{"formula": "tetragonal PrOBr (praseodymium oxide bromide)", "sg": "P4/nmm", "case": "vacant bromine site", "xc": "r²SCAN+rVV10 with HSE06 band edges", "free-to-bound emission linewidth at room temperature (hole capture in charge state 0) [eV]": 0.51}
{"formula": "rhombohedral Ba3(AsO4)2 (barium orthoarsenate)", "sg": "R-3m", "case": "interstitial arsenic", "xc": "r²SCAN with HSE06 band edges", "PL band width W(300 K) for electron capture by the +3 state [eV]": 0.88}
{"formula": "cubic ScF3 (scandium trifluoride)", "sg": "Pm-3m", "case": "copper interstitial defect", "xc": "r²SCAN with HSE06 band edges", "remark": "further charges may be stable", "PL band width W(300 K) for electron capture by the +2 state [eV]": 0.83}
{"formula": "orthorhombic GaZn2O2N", "sg": "Cmc21", "case": "substitutional nickel impurity at the zinc site", "xc": "r²SCAN with HSE06 band edges", "remark": "further charges may be stable", "PL band width W(300 K) for electron capture by the +1 state [eV]": 0.48}